Computed values

formula & space group & system & functional & remark & smallest-magnitude principal value of the ³³S hyperfine tensor [MHz] & principal component of A(³³S) with the second-largest magnitude [MHz] & ³³S HFC tensor principal component (largest in magnitude) [MHz] \\
\hline
monoclinic HfO2 & P21/c & S on O's site next to interstitial F, charge 0, spin 1/2, on the O site with 3 Hf at a mean 2.08 Å, about C1 symmetry, nucleus: S with 3 O at 2.24 to 2.53 Å, 4 Hf at 2.45 to 2.64 Å and 1 F at 2.54 Å, part of the defect and with the most spin & HSE06 & this charge is never the stable one; the isotropic part lacks core polarization & -33.0 & -33.6 & 144 \\
AlN & - & $\mathrm{Be_{Al}}$–$\mathrm{S_{N}}$ center, charge +1, spin 1/2, about Cs symmetry, nucleus: S with 1 Be at 2.04 Å and 3 Al at 2.21 to 2.30 Å, part of the defect, 3.11 Å from the atom with the most spin & HSE06 & the isotropic part lacks core polarization & 3.72 & 3.80 & 16.4 \\